DFT results

Ag3 Co3 Mo2 (#38), under uniaxial strain of +3% in the [010] direction by GGA-PBEsol => distance from Mo to its farthest first-shell neighbor 2.816 Å, average transverse strain -1.128 %
molybdenum mononitride (#62), under uniaxial strain of -1.6% in the [001] direction by r²SCAN => distance from Mo to its farthest first-shell neighbor 2.212 Å, average transverse strain 0.374 %
Mo13 Nb3 (#38), P = 20 GPa by r²SCAN => distance from Mo to its farthest first-shell neighbor 2.709 Å, (V − V_0)/V_0 -6.675 %
Mo3 Ta4 (#12), -0.5% (001) biaxial strain by r²SCAN => distance from Mo to its farthest first-shell neighbor 2.823 Å, out-of-plane strain normal to (001) 0.487 %